Simulation summary

crystal, symmetry, case, functional, remark, result
a-InGaZnO4 (cooling rate 270 K/ps), -, "O atom (bonded to 2 Ga and 2 Zn; to 2 Ga and 1 Zn without the defect; 3.54 Å from the defect) at an O vacancy (charge 0; the missing O was bonded to 2 In, 1 Ga and 1 Zn; nearest metals Zn at 1.8 Å, In at 1.9 Å, In at 2.7 Å, Ga at 3.3 Å and Ga at 3.5 Å)", r2SCAN, such values missed their lab check; a learned potential made the glass; includes a lasting rearrangement of the glass, nuclear quadrupole coupling constant C_Q of ¹⁷O 3.34 MHz; EFG asymmetry parameter η 0.67
Mg-doped wurtzite ZnO with Mg on 33.3% of cation sites, -, "fully relaxed, single Zn32Mg16O48 SQS, single domain", LDA, not checked against measurements, "piezoelectric coefficient e33 1.45 C/m2; piezoelectric coefficient e31 -0.67 C/m2; piezoelectric coefficient e15 -0.50 C/m2; e31,f piezoelectric coefficient of a substrate-clamped film -1.48 C/m2"
baddeleyite (zirconium dioxide), -, "Re_Zr defect, total spin moment of 1 μB in the -2 charge state and 0 μB in the -3 charge state", DD-r2SCAN, one charge is never the lowest (negative U); the spin is unsure; such values missed their lab check, vertical photoionisation energy for electron release from charge state -3 1.77 eV
Mo(110) surface covered by half a monolayer of oxygen on triply coordinated sites in a (2×1) pattern, -, "reaction aniline → NHPh* + H* (by N-H scission, with the H going to the surface's O), 1.12 nm² supercell, gas pressure 10 Pa", transition-state theory on rev-vdW-DF2//r2SCAN+rVV10, "this method missed its lab check on sticking probabilities; the product can fall back, so it assumes a further step that takes 1 s; with estimated vibrations", "lg(r_net / s⁻¹) per site, competing pathways excluded, T = 150 °C -5.2; lg(r_net / s⁻¹) per site, competing pathways excluded, T = 250 °C -6.9; lg(r_net / s⁻¹) per site, competing pathways excluded, T = 350 °C -8.2; lg(r_net / s⁻¹) per site, competing pathways excluded, T = 450 °C -9.0"
L12 scandium trialuminide, -, Be_Sc defect, r2SCAN, not checked against measurements, "Ω_rel -5.7 Å3; lowest (most negative or least positive) strain derivative of the formation energy among defect orientations, (001) biaxial tension 51 meV/%; (dE_f/dε_∥)_max over orientations, (001) biaxial strain, tension positive 56 meV/%; strain sensitivity of the defect formation energy under [100] uniaxial tensile stress, signed minimum over orientations 19 meV/%; strain sensitivity of the defect formation energy under [100] uniaxial tensile stress, signed maximum over orientations 23 meV/%"
amorphous Al2O3 with 7.2 OH/nm², -, "reaction [C5HF6O2]* + MoCl5 → Cl* + [C5HF6O2]MoCl4* at a full inhibitor layer of hexafluoroacetylacetone (enol) (bound by Hhfac + OH* → C5HO2F6* + H2O; 2.7 per nm²), 1.11 nm² supercell, gas pressure 10 Pa", transition-state theory on HSE06-D3(BJ)//r2SCAN+rVV10, "not checked against measurements; from a constrained structure, not a true saddle; one patch of a glass that a learned potential made; the final products' energy is unknown; the slab has a lower form; with estimated vibrations", "lg(r_net / s⁻¹) per site, competing pathways excluded, T = 250 °C -38.0; lg(r_net / s⁻¹) per site, competing pathways excluded, T = 400 °C -30.1; lg(r_net / s⁻¹) per site, competing pathways excluded, T = 550 °C -25.0"
"individual nickel atom on otherwise adsorbate-free NiSi(010) (Pnma indexing, smallest lattice constant b)", -, -, RPBE, "the same calculation in r2SCAN+rVV10 missed its lab check on barriers; the thin slab distorts; the surface is metastable, as it has a lower form", hopping barrier along the easiest diffusion direction 0.976 eV; adatom migration barrier for hopping in the second most favourable direction 2.019 eV
calcium monosilicide, Cmcm, Ca–vacancy pair on the Si sublattice, r2SCAN, not checked against measurements; a lower path may exist; uses lower magnetic states in which it wasn't relaxed, "migration volume ΔVm along [010] 34.7 Å3; effective attempt frequency ν* from the Vineyard formula, b direction 6.6 THz; magnitude of the imaginary frequency at the saddle point along b 2.6 THz"
silicon, -, "nearest-neighbor Ge_Si–H_i pair, net charge +1, approximate point group C3v", RPBE at r2SCAN's lattice, the structure may be metastable in r2SCAN, "bond length r(H–Si) at the defect centre (64-site cell, one-point Brillouin-zone sampling) 1.558 Å"
ruthenium metal, P6_3/mmc, substitutional Pb on the Ru site at the maximum of the generalized stacking fault energy (GSFE) curve for 1/3[1-100] slip on the (0001) plane, r2SCAN, -, "Bader charge of Pb at the site nearest the fault plane 0.30 e; d_min(Pb–X) at the site nearest the fault plane, X = any neighboring atom 2.715 Å; Bader charge on Pb in the bulk-like region far from the fault 0.34 e; nearest-neighbor distance of Pb far from the fault 2.744 Å; relaxation volume far from the fault 8.1 Å3"
reaction Ti(N(CH3)2)2(C2H5)Cl* → Ti(N(CH3)2)2Cl* + C2H5* on Al-terminated γ-TiAl(110), -, -, r2SCAN+rVV10//rev-vdW-DF2, the same calculation in rev-vdW-DF2 missed its lab check; the energy of spin polarization is rev-vdW-DF2's; the slab's lower magnetic state isn't used, activation barrier relative to the adsorbed reactant 0.73 eV
subsurface interstitial C under the Al/Ni-terminated NiAl(110) surface, -, "1.4 C atoms/nm², most stable site 2.15 to 4.3 Å deep", rev-vdW-DF2, "this method missed its lab check on pure metals; a whole plane shifted sideways, so it may depend on the slab's size", C absorption energy relative to CH4(g) − 2 H2(g) (negative if exothermic) 3.71 eV; relative energy (on-surface carbon taken as zero) 1.67 eV
"OH-covered bixbyite-type In2O3(111) with 3.4 nm⁻² bridge-bonded OH, after one-for-one Cl-for-OH exchange of 0.6 OH nm⁻²", -, surface unit cell of 1.78 nm², HSE06//r2SCAN+rVV10, -, "change in vacuum level on surface modification, aligned to the potential in the slab interior 0.37 eV"
amorphous organosilicate dielectric (SiCOH) averaging 0.67 methyl groups per silicon atom (simulated as Si27C18O45H54), -, "one NO molecule, at one supercell's bottleneck, with a closest O–H contact of 2.51 Å and its centre 1.74 Å from the nearest atom of the empty host", r2SCAN+rVV10, "not checked against measurements; the glass is a bond-switching model; the search can miss sites where the gas takes an electron or reacts; what the saddle joins is unconfirmed; a structure isn't fully relaxed; the top is approximate, as no saddle converged", energy barrier for diffusion along the easiest path through the glass (highest point minus lowest-energy site) 0.18 eV
zero-bias junction of w-Al0.67Sc0.33N(0001) with Ti-terminated TiN(111) on both sides, -, "tFE = 8 cation layers, ordered alloy (minority-cation zigzag chains), B1-TiN strained to match the FE, single domain, abrupt electrode/FE interfaces", r2SCAN+rVV10, not checked against measurements, mean bulk cation–anion polar displacement along the out-of-plane direction 0.50 Å
polar orthorhombic (Pca21) Hf0.5Zr0.5O2 with Lu on 6.25% of the cation sites and Ta on 6.25% of the cation sites, -, "zero stress, single Hf14Zr14Lu2Ta2O64 SQS, lowest-energy unconstrained switching path found, 32 f.u. reversed", HSE06 on r2SCAN+rVV10 geometries, not checked against measurements; its saddle is one of uniform reversal, polarisation switching barrier 49.6 meV per formula unit
"the aqueous cleavage of the Si-Si bond of SiF2-Si on an edge of a ten-atom cage cut from silicon and capped with H, as on a (100) face (a cluster model of silicon) by HF2⁻", -, "3 further explicit waters, etchant at 1 mol/L, associative path", r2SCAN-D4/SMD//B3LYP-D4, "this method missed its lab check; no saddle was found, so a constrained structure stands in for it", Gibbs free energy of TS2 (Si–Si bond cleavage) relative to the separated reactants at 25 °C 40.7 kJ/mol
C2H2_ad → 2 CH_ad on Co/Si-terminated CoSi(100), -, -, r2SCAN+rVV10//rev-vdW-DF2, the same calculation in rev-vdW-DF2 missed its lab check; the slab's lower magnetic state isn't used, activation barrier relative to the adsorbed reactant 1.25 eV; transition-state energy referenced to the vapor-phase reactant -1.01 eV
rearranged form of amorphous SiO2 with F, -, "one impact of a neutral 35 eV Ar atom, incident along the normal, aimed at a point 0.1 Å from the middle of the widest gap between the top atoms, on a line that passes 1.84 Å from F 0.5 Å below the top and 1.56 Å from O 1.2 Å below the top, slab at 0 K, depths below the host's highest atom, negative above it", r2SCAN molecular dynamics, "the total energy wasn't well conserved; one trajectory, not a mean; a learned potential made the glass", slab KE at t = 1 fs 0.00 eV; slab KE at t = 6 fs 0.00 eV; slab KE at t = 11 fs 0.01 eV; slab KE at t = 16.1 fs 0.23 eV; slab KE at t = 21.6 fs 1.78 eV; slab KE at t = 27.3 fs 4.35 eV
fcc Ir(111)/O (27.8 atoms/nm²)/fcc Ir(111) interface, -, "listed from the bottom up, close-packed rows parallel, the two leads twinned", PBEsol + Landauer transport, the same calculation in r2SCAN missed its lab check on sharp joins of pure metals; an idealized interface, AR 0.942 fΩ m²; mean electron reflection probability 64.1 %; Landauer conductance divided by cross-sectional area 0.6803 ×10¹⁵ S/m²
*NHN → *NH + *N over W(110), -, -, harmonic transition-state theory on optB88-vdW//rev-vdW-DF2, the same calculation in rev-vdW-DF2 missed its lab check on barriers, "log10 k_fwd (s⁻¹) at 200 °C 11.9; log10 k_fwd (s⁻¹) at 300 °C 12.2; log10 k_fwd (s⁻¹) at 400 °C 12.4; lg(k_rev/s⁻¹) at 300 °C, site-normalised, unit coverages -8.8"
the gas-phase dissociative electron attachment e⁻ + CrH → Cr + H⁻, -, -, PBE0-D3(BJ)//ωB97X-D3(BJ), not checked against measurements, reaction threshold energy from thermochemistry at 0 K 1.48 eV
"amorphous MoO3 surface bearing 4.1 OH groups per square nanometer, a model of the native oxide on Mo metal", -, "reaction MoCl5 → MoCl4* + Cl* at a full inhibitor layer of 3-hexyne (bound by hexyne + H* → C6H11*; 2.7 per nm²), 1.46 nm² surface unit cell", rev-vdW-DF2//r2SCAN+rVV10, "not checked against measurements; a product has no bond to the surface, and might desorb; a surface atom is drawn up, over an unknown barrier; may be too low, as electrons probably enter the slab's coarsely sampled conduction band; one patch of a glass that a learned potential made", "ΔE, separated reactants → adsorbed products -1.65 eV"
alpha-quartz germania, P3_121, "V_Ge defect, charge 0, atom: Ge with 4 O at 1.73 to 1.82 Å, 1.7 Å from the defect", r2SCAN ΔSCF, such values missed their lab check, Ge 2p BE shift vs. pristine crystal 0.23 eV; Ge 2p initial-state CLS vs. defect-free bulk 0.35 eV; core-hole screening component of the germanium 2p XPS chemical shift vs. the defect-free crystal -0.12 eV